DFT results

HSE12 run on monoclinic Cu2CaGeS2Se2 (space group C2) finished: calculated Eg (direct) = 2.640 eV
r2SCAN run on In3AlN2P2 (space group Cm) finished: atomic volume = 18.7 A^3/atom
PBEsol run on tetragonal Ba2MgSe2F2 (space group P-4m2) (remark: doubtful) finished: hole eff. mass (directional harmonic avg.) = 1.033 mₑ
r2SCAN run on tetragonal Mn7CuN2 (space group P4/mmm) finished: atomic volume = 12.5 A^3/atom
vdW-DF-C09 run on CaMnF6 (space group Fm-3m) finished: maximum site-projected spin moment = 2.583 Bohr magnetons
evGW0@PBEsol run on orthorhombic Hf2SnGeO8 (space group Cmmm), constrained to the Hf2TiGeO8 lattice finished: calculated band-gap energy = 4.28 eV
PBEsol run on cubic Sc2GeTe4 (space group Fd-3m) finished: lowest optical-branch frequency at the BZ center (negative for an imaginary mode) = 38.45 cm^-1
PBEsol run on rhombohedral Al8PAs4Sb3 (space group R3m) finished: calculated band-gap energy = 0.41 eV
SCAN run on hexagonal Hf2NbB6 (space group P6/mmm) finished: near-Fermi-level density of states (DOS, window half-width ≈ 0.2 eV) = 0.197 states/eV per atom
HSE06 run on trigonal Ta2CuCS2 (space group P3m1) finished: near-Fermi-level density of states (DOS, window half-width ≈ 0.2 eV) = 0.164 states/eV per atom, polycrystalline shear modulus in the Voigt-Reuss-Hill approximation = 80.09 GPa, polycrystalline Young's modulus (Hill) = 206.5 GPa, elastic stiffness constant C11 = 288.2 GPa, elastic stiffness constant C12 = 87.62 GPa, elastic stiffness constant C13 = 106.2 GPa
HSE12 run on monoclinic NiAgSn2 (space group P21/m), -4.5% [010] uniaxial strain, lateral dimensions fixed finished: near-Fermi-level density of states (DOS, window half-width ≈ 0.2 eV) = 0.260 states/eV per atom
PET-OMat-S+D3(BJ) (machine-learned potential) run on tetragonal LiAgAlInS4 (space group I-4), applied [001]–[100] shear of +1.5% finished: energy difference ΔE with respect to the unstrained lattice = 0.383 meV per atom, tangential stress = 0.386 GPa
r2SCAN run on orthorhombic Cd7Cu (space group Cmmm) finished: near-Fermi-level density of states (DOS, window half-width ≈ 0.2 eV) = 0.281 states/eV per atom
LDA+U+SOC run on monoclinic K2PuCl6 (space group C2/m) finished: magnetic moment per atom = 0.39 μB per atom
PET-OMat-S (machine-learned potential) run on Cs2NiBi2 (space group Cmcm) finished: B0 = 12 GPa
GW (G0W0@r²SCAN) run on orthorhombic perovskite yttrium scandate, ε_[001] = -1%, uniaxial finished: calculated Eg (direct) = 6.937 eV, median energy of optical excitations = 10.91 eV
r2SCAN run on CaMgPH (space group R-3m), +1% biaxial strain in the (0001) plane finished: electron effective mass m* = 0.50 mₑ
r2SCAN run on trigonal NiPtF6 (space group P312) finished: magnetic moment per atom = 0.25 μB per atom [experiment: NiPtF6 (LiSbF6 type, R-3): saturation moment per atom 0.136 μB (4.2 K, magnetization vs 1/H)]
HSE06 run on monoclinic Al3Te2Se2 (space group C2/m), -0.75% equibiaxial strain in (100) finished: near-Fermi-level density of states (DOS, window half-width ≈ 0.2 eV) = 0.203 states/eV per atom, energy difference ΔE with respect to the unstrained lattice = 0.928 meV per atom, ⟨σ∥⟩ (tension positive) = -0.879 GPa
LDA+SOC run on Au5Ag4Bi (space group P3m1) finished: near-Fermi-level density of states (DOS, window half-width ≈ 0.2 eV) = 0.345 states/eV per atom
r2SCAN run on monoclinic GaAl3N3Sb (space group Cm) finished: atomic volume = 15.8 A^3/atom
HSE06 run on tetragonal Ca2ZnWO6 (space group I4/m), constrained to the Sr2ZnWO6 lattice finished: calculated band-gap energy = 4.51 eV
Stillinger-Weber (force field) run on HgCdSSe (space group P3m1) finished: B0 = 60 GPa
PET-OMAD-S (machine-learned potential) run on rhombohedral Si3Ge6C (space group R3m) finished: polycrystalline shear modulus in the Voigt-Reuss-Hill approximation = 44.94 GPa, polycrystalline Young's modulus (Hill) = 113.7 GPa, elastic stiffness constant C11 = 140.8 GPa, elastic stiffness constant C12 = 49.79 GPa, elastic stiffness constant C13 = 44.23 GPa, elastic stiffness constant C33 = 170.6 GPa